DFT results

formula	space group	case	functional	remark	E_surf [J m⁻²]
Bi2InO4F	C2/m	(010) surface, 3.4 Å film	vdW-DF-cx	doubtful: it includes the strain energy of another functional's geometry	0.92
Ta₅Au(100) surface	Cmmm	5.1 Å film	r²SCAN	-	2.77
Mn₃Ga₄(0001) surface	R3̄m	13.0 Å film	r²SCAN	doubtful: it includes the strain energy of another functional's geometry	1.41
hexagonal Gd₂O₃(112̄0) surface	-	5.6 Å film	rigid-ion Morse (force field)	-	1.34
Hf₃PtCu₂Zn₃(101̄0) surface	P6̄2m	11.8 Å film	HSE	doubtful: it includes the strain energy of another functional's geometry	2.12
CaBi₂O₄(001) surface	C2/m	6.1 Å film	HSE03	doubtful: it includes the strain energy of another functional's geometry	0.19
CdHg₂S₃(100) surface	Imm2	4.1 Å film	GGA-PBEsol	-	0.25
Sc4RhInGa2	R-3m	(11-20) surface, 4.7 Å film	optPBE-vdW	doubtful: it includes the strain energy of another functional's geometry	1.11